A (100)-oriented surface of MgPb4Se5 (magnesium lead selenide) (C2/m) (6.1 Å thick) was studied in LDA (remark: doubtful: it includes the strain energy of another functional's geometry), where its E_surf equals 0.53 J/m².

Within LDA, a (10-10)-oriented surface of MgCuP (magnesium copper phosphide) (P6_3mc) (6.8 Å thick) (remark: doubtful: it includes the strain energy of another functional's geometry) is found to have an E_surf of 1.38 J/m².

The (10-10) surface of YCoGa (P-62m) (17.9 Å film) was studied in BLYP (remark: doubtful: it includes the strain energy of another functional's geometry), where its E_surf equals 1.25 J/m².

Within HSE06, a (11-20)-oriented surface of intermetallic Ba2AuCu (R3m) (11.4 Å thick) (remark: doubtful: it includes the strain energy of another functional's geometry) is found to have an E_surf of 0.48 J/m².